[DFT (r2SCAN)] HgHf2S4 (P-3m1, No. 164): volume = 25.3 Å³ per atom
[DFT (r2SCAN)] Ca15OsO16 (Cmcm): volume = 13.4 Å³ per atom
[DFT (r2SCAN)] ScAlF6 (R-3, No. 148): volume = 12.9 Å³ per atom
[DFT (r2SCAN)] CoNi2CuGa6 (P3m1, No. 156): volume = 13.8 Å³ per atom